Calculated properties

We ran r2SCAN+rVV10 on Au2HgIn (Pmmn) and found that its heat of formation is -0.1 eV/atom.

We ran DFT-r2SCAN on HfCd4Pb2O8 (I4/mmm, No. 139) and found that its heat of formation is -1.6 eV/atom.